Compound	Space group	Method	V/N [Å³/atom]
Hf4NiPd7Sn4	P-43m, No. 215	BEEF-vdW	17.9
Mg2YNi	Cmcm	PBEsol	20.2